When a W interstitial in ScWN$_3$ (space group R3c, rhombohedral) is calculated with r2SCAN with HSE06 band edges (remark: further charges may be stable), the classical hole capture barrier (q = +4) is 0.57 eV. We ran r2SCAN with HSE06 band edges on a Cd interstitial in TlCd(NO$_2$)$_3$ (space group R3, rhombohedral) (remark: further charges may be stable) and found that its classical hole capture barrier (q = +1) is 0.14 eV, its luminescence band maximum for radiative capture of a hole by the defect with charge +1 is 0.74 eV and its luminescence band width at 300 K for capture of a hole by the defect with charge +1 is 0.73 eV. We ran r2SCAN with HSE06 band edges on V on In's site in In2O3 (space group Pbcn) (remark: further charges may be stable) and found that its classical hole capture barrier (q = +1) is 0.55 eV. When a vanadium interstitial in Ba$_2$VN$_3$ (space group Cmce, orthorhombic) is calculated with r2SCAN with HSE06 band edges (remark: further charges may be stable), the classical hole capture barrier (q = +2) is 0.40 eV.